Simulation summary

ZrPd5Ag2 (#139), (100) surface, film thickness 8.1 Å by PET-MAD-S 1.6 (machine-learned potential) → surface formation energy 1.66 J/m^2
Al2GeO5 (#63), (001) surface, film thickness 9.4 Å by r2SCAN → surface formation energy 1.53 J/m^2
Sr2AlO4 (#139), (001) surface, film thickness 12.4 Å by HISS (remark: doubtful: it includes the strain energy of another functional's geometry) → surface formation energy 0.60 J/m^2
Rb2PtTe2 (#71), (100) surface, film thickness 8.0 Å by PET-OMat-S (machine-learned potential) → surface formation energy 0.55 J/m^2
Ga2AlB2P5 (#8), (010) surface, film thickness 5.3 Å by LDA (remark: doubtful: it includes the strain energy of another functional's geometry) → surface formation energy 1.19 J/m^2
Au3AgZn4 (#166), (11-20) surface, film thickness 4.4 Å by PBEsol → surface formation energy 0.94 J/m^2
InGa2AsSb2 (#44), (100) surface, film thickness 8.6 Å by HSE06 → surface formation energy 0.51 J/m^2
Sc4HfAl2 (#166), (10-11) surface, film thickness 8.2 Å by r2SCAN → surface formation energy 1.57 J/m^2